DFT results

| formula | symmetry | system | method | remark | result |
|---|---|---|---|---|---|
| potassium niobate | Pm-3m, no. 221 | ε = -2.4% along [111], all other strain components zero | DFT (PBE) | - | E_strained − E_unstrained 7.520 meV atom⁻¹; uniaxial normal stress (compression negative) -7.613 GPa |
| cadmium telluride | I4/mmm, no. 139 | - | r2SCAN meta-GGA | - | energy relative to the rock-salt phase 2.32 meV atom⁻¹ |
| Al6P4SbAs | Cm, no. 8 | - | DFT (PBEsol) | - | arithmetic mean of the Voigt and Reuss shear moduli 41.14 GPa; Hill-averaged Young's modulus 104.8 GPa; Hill-averaged Poisson ratio 0.274; empirical Vickers hardness estimate 6.211 GPa; aggregate compressional wave velocity V_P 6.615 km/s |
| SnGeSi4N8 | Pm, no. 6 | +3% uniaxial deformation along [001] | HSE06@PBE | - | calculated band gap E_g 4.05 eV |
| MoSTe | - | freestanding sheet, +2% uniaxial strain along the shortest lattice vector, other dimensions fixed | DFT (PBEsol) | - | hole effective mass (harmonic mean over directions) 3.138 m₀; E_strained − E_unstrained 4.292 meV atom⁻¹; 2D uniaxial stress σ (positive in tension) 2.087 N/m |
| CdMnTe2 | R3m, no. 160 | - | PET-OMat-S (machine-learned potential) | not the ground state; without LO-TO splitting | highest Γ-point phonon frequency 179 cm⁻¹ |
| RuNiSi2 | P2_1, no. 4 | -2.4% equibiaxial strain in (001) | DFT (PBEsol) | - | mean biaxial stress (tension positive) -10.02 GPa |
| Na2Cl3 | R-3c, no. 167 | - | r2SCAN meta-GGA | - | E_f -1.43 eV atom⁻¹ |
| Pb3Tl2O5F2 | I4/mmm | on the lattice of Pb3In2O5F2 | HSE06 hybrid DFT | - | calculated min. direct gap 2.187 eV |
| In2GaAlO6 | R3, no. 146 | - | DFT (PBE) | - | static k value 14.9 |
| TaSbO5 | Cmmm, no. 65 | - | revPBE | - | average electron effective mass 0.25 m₀ |
| Fe2Co2Pd3 | I4mm, no. 107 | - | PET-OMat-S (machine-learned potential) | - | bulk elastic modulus 160 GPa |
| rock-salt AgCl | Fm-3m | +1.5% uniaxial strain along [110] | PBEsol+D3 | doubtful | hole effective mass (harmonic mean over directions) 0.606 m₀ |
| FeCoMn2 | F-43m | +2% biaxial strain in the (111) plane, other dimensions held | DFT (PBE) | - | total magnetic moment per atom 1.72 μB/atom |
| ordered Sc0.75Al0.25N | C2/m, no. 12 | -1.6% equibiaxial strain in (001) | DFT (PBEsol) | - | lowest zone-center optical phonon frequency (negative if imaginary) 189.7 cm⁻¹ |
| antiperovskite rubidium auride oxide | - | - | PW91 | - | calculated band gap E_g 0.20 eV |
| Li6NiPb2 | P-62m, no. 189 | - | DFT (PBE) | - | calculated band gap E_g 0.00 eV |
| Nb6Mn8Ni8Si7 | Fm-3m, no. 225 | - | DFT (PBE) | - | cell parameter a 11.34 Å |
| CdZnSnO4 | Imma, no. 74 | -1.6% equibiaxial strain in (010) | DFT (PBEsol) | - | cell volume per atom 12.6 Å³ per atom |
| MnCo2Pd | P4mm, no. 99 | +3% uniaxial deformation along [110] | DFT (PBE) | - | mean density of states in a window of roughly ±0.2 eV centred on E_F 0.751 states/eV per atom; average Fermi velocity 2.856 10⁵ m/s; spin polarization near the Fermi level -52.46 %; largest atomic spin magnetic moment 3.444 μ_B |
| TiTaMoSi6 | P2 | - | SevenNet-l3i5 (machine-learned potential) | - | E_f -0.52 eV atom⁻¹ |
| SnGe | F-43m | - | optB88-vdW | - | cell volume per atom 30.2 Å³ per atom |
| ordered Hf0.5Zr0.5Cl4 | P2, no. 3 | at 4 GPa | PBE+D3(BJ) | - | maximum distance from Zr to its first-shell neighbors 2.634 Å; relative volume change -15.74 % |
| Mn3B2HfO8 | Pmc21 | - | r2SCAN meta-GGA | - | calculated lowest unoccupied minus highest occupied band energy on the Brillouin-zone sampling grid (can exceed the band gap, 0 if smaller than 0.1 eV) 2.38 eV |